crystal  system  functional  charge on the W atom from Hirshfeld population analysis (HPA) [e]  partial charge per O atom (Hirshfeld) [e]  Hirshfeld charge on each diethylamido ligand [e]
gaseous WO2(NEt2)2  name: bis(diethylamido)dioxotungsten  ωB97X-D3(BJ)  0.78  -0.38  0.00